PBEsol on r2SCAN+rVV10 geometries gives a shorted FeCAP made of (111)-oriented Pca21 Hf0.5Zr0.5O2 and Ru(0001) electrodes (6 cation planes thick, ordered alloy, hcp Ru strained to fit the film, abrupt single-domain model, polarization counted from cubic fluorite, with Y in place of all the outermost cations and 1/2 O removed for each outermost cation at its top interface, polarized toward the top interface) (remark: not checked against measurements) a Δ(E_CBM − EF) at the top interface relative to the stoichiometric termination of 0.03 eV.
PBEsol on r2SCAN+rVV10 geometries predicts that a shorted FeCAP made of (001)-oriented Pca21 Hf0.5Zr0.5O2 and Mo(110) electrodes (8 cation planes thick, ordered alloy, bcc Mo strained to fit the film, single domain, polarization counted from cubic fluorite, with Si in place of all the outermost cations at its top interface, polarized toward the top interface) (remark: not checked against measurements; an interface reacted) has a Δ(E_CBM − EF) at the top interface relative to the stoichiometric termination of -0.49 eV.
TASK on r2SCAN+rVV10 geometries predicts that a shorted capacitor of polar (Pca21) Hf0.5Zr0.5O2 (001) between W(110) electrodes (8 cation planes thick, ordered alloy, bcc W strained to fit the film, abrupt single-domain model, polarization counted from cubic fluorite, with 1/2 O removed for each outermost cation at its top interface, polarized away from the top interface) (remark: not checked against measurements) has a Δ(E_CBM − EF) at the top interface relative to the stoichiometric termination of -0.02 eV.
r2SCAN+rVV10 predicts that a shorted metal-ferroelectric-metal structure of Pca2_1 Hf0.5Zr0.5O2(001) with Ti-terminated TiN(111) as top and bottom electrodes (thickness 8 cation planes, ordered alloy, NaCl-type TiN strained to the film, abrupt single-domain model, cubic fluorite as the polarization reference, top interface with 1/2 additional O per outermost cation, polarization up (toward the top)) (remark: not checked against measurements; the reference film became distorted at an interface) has a Δ(E_CBM − EF) at the top interface relative to the stoichiometric termination of -0.08 eV.